| Compound | Space group | Functional | ρ [g/cm^3] | E_hull (compound itself excluded from the hull) [meV/atom] | Cohesive energy (E_coh) [eV per atom] | Density of states at the Fermi level [per eV per atom] |
|---|---|---|---|---|---|---|
| FeNbF6 | Fm-3m | DFT-PBE | 3.29 | 90 | 4.97 | 0.65 |